{"compound": "Rh(hfac)(CO)2(ads) → Rh(hfac)(CO)(ads) + CO(ads) on Rh(211) bearing 5.6 Al atoms per square nanometre", "system": "1.78 nm² cell, hfac: hexafluoroacetylacetonate", "method": "rev-vdW-DF2", "breaking Rh-C bond distance at the TS [Å]": 2.83, "magnitude of the imaginary vibrational wavenumber at the saddle point, slab kept rigid [cm⁻¹]": 172, "net atomic Bader charges summed over the adsorbate in the transition state [e]": -2.47, "ZPE(TS) − ZPE(reactant state) [eV]": -0.02}
{"compound": "AlH(CH3)2 on the Al/Sc-terminated (111) surface of Al3Sc at an initial CH3 coverage of 8.6 nm⁻²", "system": "surface cell area 1.16 nm²", "method": "RPBE//rev-vdW-DF2", "remark": "the same calculation in rev-vdW-DF2 missed its lab check on clean surfaces", "adsorption energy ΔE_ads (exothermic negative) [eV]": 0.03}
{"compound": "amorphous Ga-Zn oxide (Ga:Zn = 1:5)", "system": "O atom (bonded to 4 Zn; 3.24 Å from the defect) at an O vacancy holding one H (charge +1; as H on metal; the missing O was bonded to 1 Ga and 3 Zn; nearest metals Ga at 1.8 Å, Zn at 2.1 Å, Zn at 2.6 Å, Zn at 2.8 Å and Ga at 3.2 Å)", "method": "HSE06 on r2SCAN geometries", "remark": "such values missed their lab check; a learned potential made the glass", "C_Q (e²qQ/h) of ¹⁷O [MHz]": 4.86}
{"compound": "hydrolytic cleavage in water of the silicon–fluorine bond on a halogen-etched silicon surface modeled as a Si(SiH3)3–F cluster", "system": "1 further explicit water, in pure water, an alternative to the lowest path found, associative path", "method": "PBE0-D3(BJ)/SMD//B3LYP-D4", "remark": "this method missed its lab check", "activation free energy at 25 °C (largest rise from the reactants or any earlier minimum) [kJ mol⁻¹]": 111.5}
{"compound": "amorphous In-Ga-Zn-O (In:Ga:Zn = 1:1:2)", "system": "O atom (bonded to 1 In, 1 Ga and 1 Zn; 3.05 Å from the defect) at an O vacancy holding one H (charge +1; as H on metal; the missing O was bonded to 1 Ga and 3 Zn; nearest metals Zn at 1.8 Å, Zn at 1.8 Å, Zn at 2.2 Å, Ga at 2.7 Å and Zn at 3.3 Å)", "method": "HSE06 on r2SCAN geometries", "remark": "such values missed their lab check; a learned potential made the glass", "C_Q (e²qQ/h) of ¹⁷O [MHz]": 4.22}
{"compound": "Ni at the Σ13 (510)[001] STGB in bcc Mo", "system": "Γ = 1/0.76 atoms/nm²", "method": "GGA-PBEsol", "remark": "only its sign in r2SCAN was checked against measurements", "ΔW_sep per solute atom (Rice-Wang), solute at the most stable site of either fracture surface, negative for embrittlement [eV]": -0.13}
{"compound": "α-alumina", "space_group": "R-3c, No. 167", "system": "H_i-Ca_Al, charge 0, atom: O with 1 H at 0.98 Å, 3 Al at 1.91 to 2.14 Å and 1 Ca at 2.37 Å, 1.0 Å from the defect", "method": "r2SCAN ΔSCF", "remark": "such values missed their lab check", "O 1s core-electron binding energy shift (ΔCEBE) relative to the pristine lattice [eV]": 1.95, "initial-state O 1s binding-energy shift with respect to the pristine crystal [eV]": 1.75, "ΔEB(O 1s) due to final-state effects (vs. the pristine host) [eV]": 0.20}
{"compound": "bare NiSi(010), in the setting Pnma, whose b is the shortest axis", "system": "C atom (bonded to 3 H and B, and to Si of the surface) of intact adsorbed BMe3, coverage 0.89 per nm²", "method": "r2SCAN+rVV10", "remark": "the thin slab distorts; the surface is metastable, as it has a lower form", "shortest C–H bond [Å]": 1.09, "max. C-H bond distance [Å]": 1.10, "C-B bond distance [Å]": 1.75, "distance from adsorbate C to the bonded surface Si atom [Å]": 2.16, "perpendicular height above the outermost heavy atom of the adsorbate-free substrate [Å]": 2.0}
{"compound": "Ta5N6", "space_group": "P63/mcm", "system": "Ga migration by the interstitial mechanism", "method": "optB86b-vdW on r2SCAN geometries", "remark": "not checked against measurements; may be a little too low, as the path may rely on the cell's periodic images", "migration barrier within the (001) plane [eV]": 3.84, "upper limit on the migration energy for diffusion in all three dimensions [eV]": 5.99, "solution energy at the highest saddle point, relative to bulk Ga [eV]": 6.84}
{"compound": "zincblende indium phosphide", "space_group": "F-43m, No. 216", "system": "P_In-Mg_In, charge +1, Cs symmetry, local vibrational mode: the 9th highest of 12 found about its light atoms, in a phonon gap", "method": "r²SCAN", "remark": "its lab check passed, but had no case like this; further local modes may be missing", "harm. freq. [cm⁻¹]": 206, "harmonic frequency with ²⁶Mg replacing ²⁴Mg at the defect's Mg site [cm⁻¹]": 204}
{"compound": "unsaturated bond on a Ga atom bonded to three N atoms, close to the interface of SiO2 on the polar faces of GaN", "system": "0.7 Å into the GaN from interface 1, the Ga face, (0001), of GaN against SiO2, total charge 0, reaction: among the atoms of Ga-H + HCl, a step that breaks Ga-H and O-H and forms Ga-Cl and H-H", "method": "HSE", "remark": "one path at one site in one model; a more direct path may be much lower; not checked against measurements", "saddle-point energy measured from the neutral passivated site and a gas-phase HCl molecule at infinite separation [eV]": 0.26}
{"compound": "Ni(CH3CH(CH3)NC(CH3)NC(CH3)CH3)* → Ni* + CH3CH(CH3)NC(CH3)NC(CH3)CH3* on the Al-terminated NiAl(100) surface", "method": "harmonic transition-state theory on rev-vdW-DF2", "remark": "this method missed its lab check on barriers; an earlier saddle may be higher", "log10 k_fwd (s⁻¹) at 200 °C": 1.2, "log10 k_fwd (s⁻¹) at 300 °C": 3.2, "log10 k_fwd (s⁻¹) at 400 °C": 4.5, "log10 kb (s⁻¹ per site, unit coverages) at 300 °C": 1.0}
{"compound": "orthorhombic antipolar Hf0.5Zr0.5O2 (space group No. 61, Pbca) containing chromium on 18.8% of its cation sites and charge-balancing oxygen vacancies on 4.69% of its O sites", "system": "fully relaxed, single Hf13Zr13Cr6O61 SQS", "method": "LDA", "remark": "not checked against measurements", "total energy relative to the ferroelectric orthorhombic phase (Pca21) [meV per formula unit]": 20.2}
{"compound": "polar o-HfO2 co-doped on the cation sublattice with La (6.25%) and Ta (6.25%)", "system": "(001)-oriented film at +2% biaxial strain, single Hf28La2Ta2O64 special quasirandom structure, lowest unconstrained polarization-switching path found for 32 formula units", "method": "r2SCAN+rVV10", "V‡ per cation site [Å3]": 35.02, "calculated bandgap (at the transition state) [eV]": 4.3}
{"compound": "amorphous Ga-Zn oxide (Ga:Zn = 2:1)", "system": "O atom (bonded to 2 Ga and 1 Zn; 3.81 Å from the defect) at interstitial H (charge -1; as a hydroxyl; nearest metals Ga at 2.3 Å, Zn at 2.5 Å, Ga at 2.7 Å, Zn at 2.8 Å and Ga at 2.9 Å)", "method": "r²SCAN", "remark": "such values missed their lab check; a learned potential made the glass; metals trap two of the electrons", "C_Q (e²qQ/h) of ¹⁷O [MHz]": 5.00, "EFG asymmetry parameter η": 0.44}
{"compound": "oxygen-substituted layered hexagonal Al0.75Sc0.25N, held flat, with O on 6.25% of anion sites and charge-compensating vacancies on 2.08% of cation sites", "system": "wz (0001) in-plane lattice, ε∥ = +3%, 1 SQS, Al35Sc12N45O3", "method": "r2SCAN+rVV10", "average Bader charge per Al atom [e]": 2.52, "average Bader charge per Sc atom [e]": 1.88, "average Bader charge per N atom [e]": -2.35, "average Bader charge per O atom [e]": -1.62}